DFT results

At the r2SCAN+rVV10 level, rhombohedral LaYPTe [No. 160] shows an unscreened Drude plasma energy of 2.86 eV, a lowest bare plasma energy over all polarisations of 0.99 eV, an energy of the lowest plasmon mode of 0.93 eV, an interband threshold energy E_ib of 0.95 eV, an above-plasmon transparency window width of 0.02 eV and a total solar absorptance of an opaque surface of 66 %.
According to HSE06, monoclinic Na₃Y₂InO₆ (sodium yttrium indium oxide) [No. 12] has a computed band-gap energy of 4.8 eV.